amorphous Ga-Zn oxide (Ga:Zn = 5:1), Ga atom (bonded to 4 O; 2.90 Å from the defect) at an O vacancy holding one H (charge -1; as H on metal; the missing O was bonded to 2 Ga and 1 Zn; nearest metals Ga at 1.6 Å, Ga at 1.6 Å, Zn at 2.3 Å, Ga at 2.9 Å and Ga at 3.1 Å)
functional: HSE06 on r2SCAN geometries
remark: such values missed their lab check; a learned potential made the glass; metals trap two of the electrons
quadrupole coupling C_Q of ⁷¹Ga: 16.3 MHz

a-InGaZnO (In:Ga:Zn = 1:4:1), Ga atom (bonded to 5 O at 1.86 to 2.12 Å), defect-free, melt-quenched sample 5
functional: r2SCAN with semicore states
remark: such values missed their lab check; a learned potential made the glass
quadrupole coupling C_Q of ⁷¹Ga: -31.6 MHz

amorphous InGaO_x (In/Ga = 1/5), Ga atom (bonded to 4 O; 3.87 Å from the defect) at interstitial H (charge -1; as H on metal; nearest metals Ga at 1.6 Å, Ga at 1.9 Å, Ga at 2.6 Å, Ga at 2.9 Å and Ga at 3.0 Å)
functional: LAK on r2SCAN geometries
remark: such values missed their lab check; a learned potential made the glass; usually not the lowest form at this charge
quadrupole coupling C_Q of ⁷¹Ga: -11.0 MHz

amorphous InGaO_x (In/Ga = 1/1), Ga atom (bonded to 4 O; 2.41 Å from the defect) at interstitial H (charge +1; as a hydroxyl; nearest metals Ga at 2.3 Å, Ga at 2.4 Å, Ga at 2.7 Å, Ga at 2.8 Å and In at 2.9 Å)
functional: HSE06 on r2SCAN geometries
remark: such values missed their lab check; a learned potential made the glass
quadrupole coupling C_Q of ⁷¹Ga: -15.0 MHz

a-InGaZnO (In:Ga:Zn = 1:2:1), Ga atom (bonded to 5 O; to 4 O without the defect; 3.10 Å from the defect) at interstitial H (charge -1; as a hydroxyl; nearest metals In at 2.7 Å, In at 2.9 Å, Ga at 3.1 Å, Ga at 3.2 Å and In at 3.2 Å)
functional: HSE06 on r2SCAN geometries
remark: such values missed their lab check; a learned potential made the glass; metals trap two of the electrons, and in HSE06 such forms are almost never as stable as charge +1; includes a lasting rearrangement of the glass
quadrupole coupling C_Q of ⁷¹Ga: 19.7 MHz

amorphous GaZnO_x (Ga/Zn = 2/1), Ga atom (bonded to 4 O; 3.74 Å from the defect) at an O vacancy with one H 2.8 Å away (charge -1; as H on metal; the missing O was bonded to 2 Ga and 1 Zn; the metals nearest to the vacant site are Ga at 1.5 Å, Ga at 1.5 Å, Zn at 2.6 Å, Ga at 3.5 Å and Zn at 3.5 Å)
functional: HSE06 on r2SCAN geometries
remark: such values missed their lab check; a learned potential made the glass; metals trap two of the electrons
quadrupole coupling C_Q of ⁷¹Ga: 13.2 MHz

amorphous InGaO_x (In/Ga = 1/2), Ga atom (bonded to 4 O; 2.77 Å from the defect) at interstitial H (charge +1; as a hydroxyl; nearest metals Ga at 2.5 Å, Ga at 2.6 Å, Ga at 2.8 Å, Ga at 2.9 Å and In at 3.1 Å)
functional: LAK on r2SCAN geometries
remark: such values missed their lab check; a learned potential made the glass; includes a lasting rearrangement of the glass; the sign means little, as η is near 1
quadrupole coupling C_Q of ⁷¹Ga: 17.8 MHz

amorphous GaZnO_x (Ga/Zn = 1/1), Ga atom (bonded to 4 O at 1.80 to 1.88 Å) (the lower in coupling of 2 such), defect-free, melt-quenched sample 7
functional: r2SCAN with semicore states
remark: such values missed their lab check; a learned potential made the glass
quadrupole coupling C_Q of ⁷¹Ga: -21.4 MHz